{"compound": "BaVAs₂O₈", "space_group": "C2/m, monoclinic", "system": "(100) surface plane, 4.1 Å film", "method": "r²SCAN+SOC", "largest spin moment on one atom [μB]": 0.325, "largest orbital moment on one atom, in size [μB]": 0.004}
{"compound": "Pd₂AgGa", "space_group": "P4/mmm, tetragonal", "system": "(110) surface plane, 6.2 Å film", "method": "HSE12s", "work function [eV]": 4.5}
{"compound": "GaAl₄As₂Sb₃", "space_group": "R3m, rhombohedral", "method": "r2SCAN", "calculated widest gap near the Fermi level [eV]": 0.666, "calculated gap between filled and empty levels [eV]": 0.666}
{"compound": "Ti₄GaC₂", "space_group": "Cmcm, orthorhombic", "system": "neutral Ti monovacancy (4-fold site), 42-atom cell, from the pure elements", "method": "HSE06", "remark": "doubtful: it includes the strain energy of another functional's geometry", "defect formation energy [eV]": 6.7}
{"compound": "CoCuSn4", "space_group": "R-3m", "system": "(11-20) surface, 8.8 Å film", "method": "r²SCAN+rVV10", "work function [eV]": 4.4}
{"compound": "TbNi₂Ge₂", "space_group": "I4/mmm, tetragonal", "system": "(100) surface plane, 4.0 Å film", "method": "HSE06", "net moment [μB per atom]": 1.3}
{"compound": "MgC2", "space_group": "P42/mnm", "system": "Be substituting for Mg, 25% Be", "method": "r²SCAN+rVV10", "remark": "doubtful: the cell's symmetry or starting geometry may have kept it from a lower structure", "calculated widest gap near the Fermi level [eV]": 2.649, "calculated gap between filled and empty levels [eV]": 2.649}
{"compound": "Ag₈Sn", "space_group": "I4/mmm, tetragonal", "system": "(001) surface plane, 6.1 Å film", "method": "LDA", "remark": "doubtful: it includes the strain energy of another functional's geometry", "surface energy [J/m²]": 1.2}